DFT-r2SCAN run on Ti2TaZn (P4/mmm, no. 123) finished: ⟨ε2^inter⟩ (800–2500 nm) = 50